First-principles data

Compound  Case  Method  net spin moment inside the atomic spheres of the CuCl at 134.57 fs [Bohr magnetons]  net spin moment inside the atomic spheres of the CuCl at 162.53 fs [Bohr magnetons]  net spin moment inside the atomic spheres of the CuCl at 194.78 fs [Bohr magnetons]  net spin moment inside the atomic spheres of the CuCl at 236.71 fs [Bohr magnetons]  net spin moment inside the atomic spheres of the CuCl at 294.49 fs [Bohr magnetons]
Cu(100), with half a layer of Cl in fourfold hollows (c(2×2))  recoil ejection of CuCl from the surface, CuCl with its shared ligands kicked outward normal to the surface, its Cu bonded to 8 surface Cu and 1 surface Cl atoms, its Cl atoms making 3 bonds to surface Cu, Cu 1.66 Å under the uppermost atom, 1.01 nm², 0 K, one run at 6.222 eV recoil  r2SCAN molecular dynamics  0.00  0.00  0.00  0.00  0.00